DFT results

Task: estimate the r2SCAN+rVV10 result for Ba₃LaLuS₆ (barium lanthanum lutetium sulfide) in R3̄c, rhombohedral.
Answer: mean atomic volume 27.9 Å^3/atom

Task: estimate the DFT (r2SCAN) result for intermetallic Pd₄PtIn₅ in P4/mmm, tetragonal.
Answer: second-order elastic constant C11 156 GPa, second-order elastic constant C12 131 GPa, second-order elastic constant C13 129 GPa, second-order elastic constant C33 159 GPa, second-order elastic constant C44 55.4 GPa and second-order elastic constant C66 55.2 GPa